{"compound": "CrHfSi", "space_group": "Pnma", "system": "(001) slab, 11.7 Å film", "method": "DFT (PBEsol)", "density of states within about 0.2 eV of the Fermi level [states/eV per atom]": 0.701}
{"compound": "Ag2AlGaCl2Br6", "space_group": "P1", "method": "WC", "mean electron mass [electron masses]": 0.54}